{"formula": "cubic iron", "sg": "Im-3m", "case": "decohesion at a (110) layer of tin atoms substituting for iron, 4.55 Sn atoms/nm² (1 per 4 primitive surface cells), charge-neutral supercell, cleaved between atomic layers 1.97 Å apart", "xc": "r2SCAN on rescaled PBEsol geometries", "remark": "not checked against measurements", "change in rigid work of separation per Sn atom relative to the pure crystal [eV]": -1.25, "peak tensile stress in unrelaxed cleavage, approximated by the stress at PBEsol's peak-stress opening [GPa]": 29.8, "estimated change in peak cohesive stress (σ_max − σ_max,pure)/σ_max,pure at the PBEsol peak-traction opening [%]": -10.0}
{"formula": "cubic gold", "sg": "Fm-3m", "case": "decohesion at a (111) layer of tin atoms substituting for gold, 3.39 Sn atoms/nm² (1 per 4 primitive surface cells), charge-neutral supercell, cleaved between atomic layers 2.38 Å apart", "xc": "PBEsol on rescaled r2SCAN geometries", "remark": "not checked against measurements", "change in rigid work of separation per Sn atom relative to the pure crystal [eV]": -0.73, "critical stress σc for rigid cleavage, estimated at the r²SCAN peak-stress opening [GPa]": 12.1, "peak traction change Δσ_max/σ_max,0 relative to the pure crystal (estimated at the r²SCAN peak opening) [%]": -21.7}
{"formula": "cubic silicon", "sg": "Fd-3m", "case": "decohesion at a (111) layer of tin atoms substituting for silicon, 1.95 Sn atoms/nm² (1 per 4 primitive surface cells), charge-neutral supercell, cleaved between atomic layers 2.36 Å apart", "xc": "PBEsol on rescaled r2SCAN geometries", "remark": "not checked against measurements", "change in rigid work of separation per Sn atom relative to the pure crystal [eV]": -0.41, "critical stress σc for rigid cleavage, estimated at the r²SCAN peak-stress opening [GPa]": 20.4, "peak traction change Δσ_max/σ_max,0 relative to the pure crystal (estimated at the r²SCAN peak opening) [%]": -4.4}